r2SCAN+rVV10 gives the etch step (*O)SiF2(CH3) + H2O(g) → *OH + SiF2(CH3)(OH)(g) (H2O breaking the last Si-O back bond) on hydroxylated (101) face of α-cristobalite (SiO2) bearing 4.9 Q³ silanols per nm² (1.63 nm² cell) a position of the slab's highest occupied electronic level after the step and loss of any gaseous product (vacuum level set to zero) of -8.33 eV, a lowest unoccupied orbital energy ε_LUMO of the slab relative to E_vac (post-step, any volatile product removed) of -1.61 eV and a change in outward dipole moment per cell after the reaction step and removal of any gaseous product, relative to the surface before the step of -0.16 e Å.
r2SCAN+rVV10 gives the reaction N-H* + SiMe(OMe)3 → N-SiMe(OMe)2* + MeOH (first ligand exchange) on β-phase Si3N4(0001) at coverages of 6.0 NH2 nm⁻² and 6.0 NH nm⁻² (1.50 nm² cell) a vacuum-aligned highest occupied eigenvalue of the initial slab of -4.24 eV, a lowest unoccupied energy level of the starting slab with respect to vacuum of -0.54 eV and a change in the supercell dipole moment along the outward surface normal from the pre-reaction surface to the TS of -0.13 e Å.
r2SCAN+rVV10 predicts that the etch step *AlBr2 + HBr(g) → *AlBr2-Br + H (on 1 O) (HBr splitting its H-Br bond; once the site has reacted with 2 HBr) on α-Al2O3 (0001) surface without adsorbates (1.37 nm² cell) (remark: the reference surface relaxed to a lower form; the site starts with other ligands than the equation's) has a pre-reaction highest occupied energy level of the slab with respect to vacuum of -7.01 eV, a pre-reaction lowest unoccupied energy level of the slab with respect to vacuum of -2.63 eV and a change in the slab's outward dipole per simulation cell from the unreacted surface to the products before desorption of -0.62 e Å.
r2SCAN+rVV10 predicts that the etch step (*Si)2(*SiF)SiF + Cl2(g) → (*Si)2SiClF + *SiClF (Cl2 breaking the Si-Si dimer bond) on Si(100)-(2×1):F with one F per dimer atom (1.18 nm² cell) (remark: its k-points omit Γ, so the gap may be too wide) has a pre-reaction highest occupied energy level of the slab with respect to vacuum of -6.77 eV and a pre-reaction lowest unoccupied energy level of the slab with respect to vacuum of -5.34 eV.